Simulation summary

- Na5AgAs2 (sodium silver arsenide) (space group No. 12): HSE06 optical absorption threshold at 10 per micron 2.035 eV, optical reflectivity at a wavelength of 589 nm 32.24 %, refractive index at 589 nm 3.522, imaginary part of the refractive index at 589 nm 0.585, refractive index at 193 nm 1.007, imaginary part of the refractive index at 193 nm 1.762
- ScIrCoGa (space group F-43m), (110) surface, 10.7 Å film: LDA density of electronic states g(E) within roughly 0.2 eV on either side of the Fermi level 0.669 states/eV per atom, max. atomic spin moment m_s 0.092 μB